HSE06 hybrid DFT gives Sn substituting for In, with H added, near the a-HfO$_2$/a-In$_2$O$_3$ interface (3.0 Å into the amorphous In2O3 from interface 1) (remark: one site in one model; a metastable level; the glass itself may hold the carrier; this method missed its lab check) a (+3/+2) charge transition level above the a-In$_2$O$_3$ VBM of 0.21 eV.